First-principles data

Within r2SCAN+rVV10, double perovskite Cs2AgGaBr6 (space group Fm-3m, #225) is found to have a shear modulus of 14 GPa and a Young's modulus of 37 GPa.
Within r2SCAN+rVV10, Ag2Mg5Cd3I18 (space group P1, #1) is found to have a shear modulus of 9 GPa and a Young's modulus of 23 GPa.